First-principles data

| formula | case | theory | remark | result |
|---|---|---|---|---|
| hydroxylated monoclinic HfO2(-111), with 2.3 terminal OH and 2.3 bridging OH per nm² | surface O atom (bonded to H and Hf, and to Hf of the adsorbate; donating an H bond to O; 0.1 Å above the adsorbate-free surface's top heavy atom) beside intact adsorbed HfCp2Cl2, coverage 0.76 per nm² | r2SCAN+rVV10 | - | O–H bond length 0.98 Å; O–Hf bond length 2.15 Å; O(surface)-Hf(adsorbate) bond distance 2.11 Å; H-bond distance between its own H and the accepting O atom 1.82 Å |
| OH- and H-passivated Ge(100)-2×1 (one of each per dimer, OH lining one side of the row and H the other) | surface O atom (bonded to 2 H; donating an H bond to Cl, donating an H bond to O; 0.4 Å below the adsorbate-free surface's top heavy atom) beside reacted HCl (split into Cl (on Ge) and H2O (with OH from the slab, with no bond to the surface)), adsorbate coverage of 0.78 per nm² | r2SCAN+rVV10 | other products may be lower | O–H bond length 0.97 Å; H-bond distance between its own H and the accepting O atom 1.88 Å; H-bond distance between its own H and the accepting Cl atom 2.45 Å |
| OH- and H-passivated Si(100)-2×1 (one of each per dimer, OH lining one side of the row and H the other) | surface O atom (bonded to H and Si, and to In of the adsorbate; donating an H bond to O; 0.1 Å below the adsorbate-free surface's top heavy atom) beside intact adsorbed InCl3, adsorbate coverage of 0.85 per nm² | r2SCAN+rVV10 | the surface is metastable, as it has a lower form | O–H bond length 0.99 Å; O–Si bond length 1.73 Å; O(surface)-In(adsorbate) bond distance 2.17 Å; H-bond distance between its own H and the accepting O atom 1.84 Å |
| OH-terminated α-cristobalite SiO2(101) bearing 4.9 single Si–OH groups per square nanometer | surface O atom (bonded to H and Si, and to Ni of the adsorbate; 0.4 Å below the adsorbate-free surface's top heavy atom) beside the adsorbed product of the step O-H* + Ni(iPr-amd)2 → O-Ni(iPr-amd)* + HiPr-amd (iPr-amd = N,N'-diisopropylacetamidinato), adsorbate coverage of 0.61 per nm² | r2SCAN+rVV10 | the product may have lower forms | O–H bond length 0.97 Å; O–Si bond length 1.66 Å; O(surface)-Ni(adsorbate) bond distance 2.11 Å |